DFT results

## SiMe3(NMe2) adsorbed on AlN(10-10), with one OH on each top Al and one H on each top N, coverage 1.08 per nm², intact
r2SCAN+rVV10 results
remark: the surface is metastable, as it has a lower form
shortest donor-H-to-acceptor distance in O-H···N hydrogen bonds from the surface: 1.84 Å
largest change in Si–N bond distance upon adsorption: 0.021 Å
largest change in C–N bond distance upon adsorption: 0.013 Å

## EtOH adsorbed on GaN(10-10), with one OH on each top Ga and one H on each top N, coverage 1.01 per nm², intact
r2SCAN+rVV10 results
shortest O-H···O hydrogen bond length, from the adsorbate's H to the acceptor: 1.63 Å
largest change in O–H bond distance upon adsorption: 0.034 Å